First-principles data

We ran r2SCAN+U on Rb2KUBr8 (P2/m) and found that its atomic volume is 44.6 Å³ per atom.